Calculated properties

- Ta2Ca4O9 (P-3c1, no. 165): r²SCAN, of the electrons alone, at long wavelengths birefringence Δn 0.031, real part of the refractive index 1.907
- rutile-type ZrO2: HSE06, of the electrons alone, at long wavelengths birefringence Δn 0.124, real part of the refractive index 2.082; vs experiment: ZrO2 (baddeleyite, P21/c): size of the birefringence 0.07 (single crystal, at 589 nm); ZrO2 (phase not stated): refractive index 2.19
- Ba3Zr2O7 (I4/mmm): r²SCANh, of the electrons alone, at long wavelengths birefringence Δn 0.016, real part of the refractive index 2.016
- ZnCuKTe2 (I-4m2, no. 119): r²SCAN, of the electrons alone, at long wavelengths birefringence Δn 0.264, real part of the refractive index 2.583
- W2SrO6 (C2/m, no. 12): r²SCANh, of the electrons alone, at long wavelengths birefringence Δn 0.639, real part of the refractive index 2.109
- CdMgTe2 (P-4m2, no. 115): HSEsol, of the electrons alone, at long wavelengths birefringence Δn 0.014, real part of the refractive index 2.449
- Mg3CaSiN4 (I4_1/a, no. 88): r²SCANh, of the electrons alone, at long wavelengths birefringence Δn 0.062, real part of the refractive index 2.101
- La3O3Se (R-3): r²SCAN, of the electrons alone, at long wavelengths birefringence Δn 0.175, real part of the refractive index 2.901
- Mo3Cs2O10 (C2/c, no. 15): r²SCANh, of the electrons alone, at long wavelengths birefringence Δn 0.075, real part of the refractive index 1.709
- Al2SrO4 (C2, no. 5): r²SCAN, of the electrons alone, at long wavelengths birefringence Δn 0.021, real part of the refractive index 1.662; vs experiment: Al2SrO4 (P21): refractive index 1.663 (at 589 nm, greatest principal value)
- MoLu2O6 (P321, no. 150): r²SCANh, of the electrons alone, at long wavelengths birefringence Δn 0.042, real part of the refractive index 2.140
- MoZnO4 (P2/c, no. 13): r²SCAN, of the electrons alone, at long wavelengths birefringence Δn 0.237, real part of the refractive index 2.337